tetragonal FeIr$_{4}$CuGa$_{2}$ (space group P4/mmm) by r2SCAN -> electrons per atom (filled shells, Ga 4s) 1.2, band centre from the Fermi level (filled shells, Ga 4s) -7.96 eV, electrons per atom (filled shells, Ga 4p) 2.4, band centre from the Fermi level (filled shells, Ga 4p) -4.69 eV
Li2MgSiSe4 (space group Pmn21) by r2SCAN -> electrons per atom (filled shells, Si 3p) 2.2, electrons per atom (filled shells, Se 4p) 5.0, band centre from the valence band top (filled shells, Se 4p) -1.73 eV